First-principles data

| Formula | Theory | Remark | Result |
|---|---|---|---|
| amorphous Ge30As15Se55 | r2SCAN meta-GGA | a learned potential made the glass | ε(0) 12.0 |
| glassy (ZnO)0.876(Ga2O3)0.124 | r2SCAN with HSE06's shift | a learned potential made the glass | n(633 nm) 1.995 |
| glassy (SiO2)0.667(K2O)0.193(Na2O)0.14 | r2SCAN meta-GGA | a learned potential made the glass | ε(0) 5.91 |
| glassy Hf0.8Lu0.2O0.76N0.76 | r2SCAN+rVV10 | a learned potential made the glass | ρ 10.02 g cm⁻³; Young's modulus of elasticity 150 GPa; ⟨CN_cation⟩ 5.80; average bond length 2.158 Å; formation energy -2.70 eV per atom |
| glassy (SiO2)0.83(B2O3)0.076(Al2O3)0.047(Y2O3)0.047 | r2SCAN meta-GGA | a learned potential made the glass | ε(0) 4.66 |
| amorphous Ge14Te50Se36 | r2SCAN meta-GGA | a learned potential made the glass | ε(0) 18.3 |
| amorphous Hf66Al19Zr15 oxide | r2SCAN+rVV10 | a learned potential made the glass | ρ 7.886 g cm⁻³; Young's modulus of elasticity 151 GPa; ⟨CN_cation⟩ 6.09; average bond length 2.066 Å; formation energy -3.63 eV per atom |
| amorphous Si50Ti19Y17La14 oxide | r2SCAN with HSE06's shift | a learned potential made the glass | computed Tauc gap 4.43 eV; n(633 nm) 1.828 |
| glassy (Ga2O3)0.212(SiO2)0.364(WO3)0.242(ZnO)0.182 | r2SCAN with HSE06's shift | a learned potential made the glass | computed Tauc gap 4.43 eV; n(633 nm) 1.728 |
| glassy Si0.94Y0.06O1.09N0.587 | r2SCAN with HSE06's shift | a learned potential made the glass | computed Tauc gap 5.15 eV; n(633 nm) 1.703 |
| melt-quenched amorphous Ni50Ti28B22 (at.%) | r2SCAN meta-GGA | a learned potential made the glass | ρ 6.791 g cm⁻³; average bond length 2.486 Å; formation energy -0.363 eV per atom |
| glassy Sn6Ge43Sb20S31 (at.%) | r2SCAN with HSE06's shift | a learned potential made the glass | n(1550 nm) 4.570 |